Al3Nb [I4/mmm], D0₂₂ structure, hydrostatic tension | r2SCAN | elastic modulus under equal triaxial loading (3B = 3 × bulk modulus): 409 GPa
β-Si3N4(10-10) with surface group densities of 4.5 nm⁻² for NH2 and 4.5 nm⁻² for NH, etch step (*N)3SiF + HCl(g) → (*N)2SiClF + *NH (HCl breaking the Si-N back bond), simulation cell of 1.32 nm² | HSE06-D3(BJ)//r²SCAN+rVV10 with a CCSD(T) cluster correction (remark: not checked against measurements; a proton is already shared or passed in the adsorbed state) | reactant adsorption energy (negative if bound): -1.22 eV
Nb adatom on bare MgO(100) | HSE06//r²SCAN+rVV10 (remark: the same calculation in r2SCAN+rVV10 missed its lab check on barriers) | lowest hopping diffusion barrier: 0.574 eV
initially bare monoclinic ZrO2(-111), then modified (O replaced by 2 F: 3.0 per nm²), recoil ejection of Zr from the surface, kick along the outward normal to the Zr atom, which has 4 Zr-O and 3 Zr-F bonds to the surface and lies 1.76 Å below the highest atom, 1.33 nm² cell at 0 K | r²SCAN molecular dynamics (remark: not checked against measurements; may be off, as the trajectory didn't conserve energy well; the free atom's calculated spin isn't the real one's; it passes close to another atom; a weaker kick sends it skimming sideways, and might free it in the end) | threshold recoil energy for ejection of Zr as ZrF2O: 19.6 eV
Si-H oxidation in Si(OSiH3)2(SiH3)-H by aqueous H2SO5 (Si native oxide cluster model), multi-step oxidation pathway, 3 extra explicit waters, 1 mol L⁻¹ pre-associated etchant | ωB97M-V/SMD//B3LYP-D4 (remark: this method missed its lab check) | ΔG of the reactant complex vs. separated reactants (25 °C): 33.2 kJ mol⁻¹ | Gibbs free energy of the first transition state (Si-O bond formation and 3 H transfers) relative to the separated reactants at 25 °C: 86.6 kJ mol⁻¹ | ΔG(TS2) relative to separated reactants at 25 °C, H–O forms, Si–H breaks, O–O breaks and 3 H transfers: 120.2 kJ mol⁻¹ | Gibbs free energy of the product complex relative to the separated reactants at 25 °C: -439.9 kJ mol⁻¹
substitutional N on an O site near the amorphous Al2O3/amorphous InGaZn4O7 interface, at a depth of 2.2 Å in amorphous InGaZn4O7 from interface 1, 4-fold coordinated by Zn | HISS (remark: one site in one model; includes a wider rearrangement of the stack; the same calculation in HSE06 missed its lab check) | Et − Ev (+5/+4), a-InGaZn4O7: 1.46 eV | Et − Ev (+4/0), a-InGaZn4O7: 1.89 eV
a-In–Ga–Zn–O with cation ratio In:Ga:Zn = 1:2:1, In atom (bonded to 6 O at 2.11 to 2.22 Å), pristine, quenched model 8 | r2SCAN (remark: such values missed their lab check, which had only other elements; a learned potential made the glass) | ¹¹⁵In quadrupolar coupling constant C_Q: -88 MHz | η (EFG): 0.15
HfS2 [P-3m1], 1T, shear along [1-100] on (0001), with the other stress components fully relaxed | r²SCAN+rVV10 (remark: the indices depend on the axes' setting, which may be turned 180° about c from the usual one) | frequency of the softest non-translational phonon mode in a small supercell under 7% shear strain (negative values denote imaginary modes): 1.51 THz
gallium-doped ZrO2, antipolar orthorhombic phase (Pbca), 6.25% of cation sites doped, 1.56% of oxygen sites vacant as compensation, coherent with the (111) plane of the polar phase at 0% biaxial strain, in its own most stable orientation, one SQS supercell (Zr30Ga2O63) | PBEsol (remark: not checked against measurements) | total energy difference with respect to the Pca2_1 ferroelectric film: 3.7 meV per formula unit
monoclinic-phase HfO2 (-111), bare, then loaded with HBr at 6.9 per square nanometre, recoil ejection of HBr from the surface, kick to the intact HBr along +normal (outward), no covalent anchoring, Br topmost atom, cell area 1.31 nm², 0 K | HSE06 on r²SCAN geometries (remark: not checked against measurements) | unrelaxed removal energy of neutral HBr (all atoms fixed): 0.28 eV
Be substituting for W in amorphous W2C, site average | r2SCAN (remark: not checked against measurements; a learned potential made the glass; sites were chosen for an easy hop of the host's atom) | jump barrier into an adjacent tungsten vacancy: 0.37 eV
amorphous In-Ga-O with In:Ga = 1:2, Ga atom (bonded to 4 O; 3.32 Å from the defect) at interstitial H (charge +1; as a hydroxyl; nearest metals Ga at 2.3 Å, In at 2.7 Å, Ga at 3.1 Å, In at 3.3 Å and Ga at 3.3 Å) | r2SCAN (remark: not checked against measurements; a learned potential made the glass; without the cell's charged background, about 0.2 eV higher per unit of positive charge; with the core hole its sign may differ) | initial-state ΔBE(Ga 1s) vs. the Ga mean in the defect-free film: -0.04 eV | Ga 1s BE shift (initial state only, same atom, defective minus pristine): 0.06 eV